Simulation summary

1. IrAsTe (P213), neutral Ir-on-As antisite, 48-atom cell, from the pure elements: BEEF-vdW (remark: doubtful: it includes the strain energy of another functional's geometry) formation energy E_f 2.5 eV
2. intermetallic Zr3Nb2Sn3 (#193), Cd_Sn, 1/12 substitution: r²SCAN mean density of states in a window of roughly ±0.4 eV centred on EF 0.615 states/eV per atom